Simulation summary

Compound, Space group, Case, Functional, Remark, Result, expt.
VCoSi, Pnma, "(010) surface, 5.3 Å film", r²SCAN, doubtful: it includes the strain energy of another functional's geometry, surface energy per unit area 3.19 J/m2, -
Ga4P3N, P-43m, -, PBEsol+D3(BJ), doubtful: it includes the strain energy of another functional's geometry, ΔH_mix relative to GaN (F-43m) and GaP (F-43m) 151.6 meV per atom, -
Na3OCl, Pm-3m, "S substituting for Cl, 1 in 8", r²SCAN, -, a 4.459 Å; average distance from the impurity site to the 12 nearest atoms 3.053 Å; atomic volume change ΔΩ/Ω0 0.144 %, -
ReMoS4, C2/m, "two-dimensional (2D) nanosheet, 1L", PBE+D3(BJ), -, enthalpy of formation -0.62 eV/atom, -
norsethite MgBaC2O6, R-3m, "(11-20) surface, 5.0 Å slab", LDA, -, ionization potential 6.75 eV, -
Cd4Zn2Se3Te3, Cm, -, GGA-PBEsol, -, calculated band-gap energy 0.23 eV, -
NiCo2Fe3, Cmmm, -, GGA-PBEsol, -, a 3.820 Å; b lattice parameter 11.47 Å; c-axis lattice parameter 3.039 Å; ρ 8.583 g/cm^3; average nearest-neighbour interatomic distance 2.431 Å; minimum nearest-neighbour distance 2.422 Å, -
Si2CGe, P3m1, "neutral Si-on-C antisite, 36-atom cell", r2SCAN+D3(BJ), -, DOS near EF (about ±0.4 eV) 0.217 states/eV per atom, -
GaAl5Sb6, Cm, "(010) surface, 13.2 Å slab", GGA-PBE, -, surface energy per unit area 0.56 J/m2, -
Cd2SSe, R-3m, "(11-20) surface, 7.8 Å slab", r²SCAN, -, surface energy per unit area 0.60 J/m2, -
Ge4Si3C, R3m, "(11-20) surface, 3.7 Å slab", GGA-PBEsol, -, "calculated direct gap Eg,dir 0.767 eV", -
In2PAs, I-42d, "(110) surface, 8.6 Å film", r²SCAN, -, ionization potential 5.30 eV, -
TiCrC2, R-3m, -, revPBE, "doubtful: the average over energy may be far from the value at the Fermi level itself, and can even change the other way", DOS near EF (about ±0.4 eV) 0.556 states/eV per atom, -
A15 triniobium germanide, -, "Sb replacing Ge, dopant: Sb, 25%", GGA-PBEsol, doubtful, DOS near EF (about ±0.4 eV) 0.901 states/eV per atom, -
tetragonal Fe2As, P4/nmm, "(100) surface, 9.2 Å film", GGA-PBE, -, workfunction 4.56 eV, -
rock-salt BaSe, Fm-3m, -, GGA-PBEsol, -, enthalpy of formation -2.03 eV/atom, formation enthalpy = -89 kcal/mol (298.15 K)
NiFe2, I4/mmm, "Pt replacing Fe, 1-in-18 doping, with -2% equibiaxial strain parallel to (001)", PET-OMat-S (machine-learned potential), -, substitution energy E_sub -0.21 eV, -
Al4Ir3, C2/m, -, LDA, -, calculated band-gap energy 0.00 eV, -
SnSi2GeO8, C2, -, r²SCAN, -, Voigt–Reuss–Hill shear modulus 23.40 GPa; modulus of elasticity (Hill average) 46.96 GPa; maximum phonon frequency at Γ (simulation cell) 1101 cm^-1; ΔH_mix relative to SnSi3O8 (C2) and SnGe3O8 (C2) 9.034 meV per atom, -
calcium pernitride, I4/mmm, -, r²SCAN, doubtful, enthalpy of formation -0.65 eV/atom, -
Na2Au2TeSe, Amm2, "(010) surface, 9.3 Å film", GGA-PBE, -, ionization potential 5.18 eV, -
Mg3HgS2Se2, P3m1, "(11-20) surface, 6.2 Å slab", GGA-PBEsol, -, ionization potential 5.92 eV, -
AlInNSb, P3m1, "(11-20) surface, 3.9 Å slab", r²SCAN, -, electron affinity χ 3.45 eV, -
Hg4Te3S, P-43m, -, PBE0, -, calculated band-gap energy 0.00 eV, -
CsCl-type iron rhodium, -, "(110) surface, 8.5 Å slab", optB88-vdW, -, net magnetic moment μ 2.09 μB per atom, -
Sr2Cs5Sb3, I4/mmm, "(100) surface, 11.7 Å slab", SevenNet-l3i5 (machine-learned potential), -, surface energy per unit area 0.09 J/m2, -
W2NbTaS8, -, two-dimensional (2D) nanosheet, GGA-PBEsol, doubtful: it includes the strain energy of another functional's geometry, enthalpy of formation -0.97 eV/atom, -
NaCl-type thallous iodide, -, -, revPBE, -, "calculated direct gap Eg,dir 2.510 eV", TlI (Cmcm): band gap = 2.79 eV
Fe2Co5, -, "(100) film, about 8 Å thick ({310} on the underlying cubic axes), with Mn for the outermost Fe", GGA-PBE, -, net magnetic moment μ 2.16 μB per atom, -
Si2GeSn, P-6m2, "neutral Si vacancy (next to 4 Si), 32-atom cell, from the pure elements", MACE-MPA-0 (machine-learned potential), -, formation energy 2.73 eV, -
Mg3Hg2S4Se, R3m, "(11-20) surface, 6.2 Å slab", GGA-PBEsol, -, surface energy per unit area 0.44 J/m2, -
B11 TiAg, P4/nmm, "(110) surface, 8.1 Å film", r²SCAN, -, DOS near EF (about ±0.2 eV) 1.098 states/eV per atom, -